Simulation summary

Within MACE-MPA-0 (machine-learned potential), rhombohedral CuCrTe2 in R-3m, rhombohedral is found to have an atomic volume of 27.5 A^3/atom.

monoclinic SrLiBiTe3 in P21/m, monoclinic was studied in DFT (PBEsol), where its atomic volume equals 31.8 A^3/atom.